Simulation summary

r²SCAN+rVV10//rev-vdW-DF2 gives the loss of one H atom from adsorbed SiH₂ to the Ru(101̄1) surface, leaving SiH* and H* (remark: not checked against measurements) a reaction energy (each species adsorbed separately) of -0.93 eV.